DFT results

SiC (P63mc), P on C's site at the Si core of the Frank partial of vacancy type, 4H polytype, Burgers vector 1/4[0001], line along ⟨11-20⟩, fault plane (0001), lowest core structure found, one defect per 12.3 Å of line by HSE06 on r²SCAN geometries (remark: not checked against measurements) → lowest-formation-energy charge state in the dislocation core, EF at midgap 1 e, stable q (bulk site, EF − EV = Eg/2) 1 e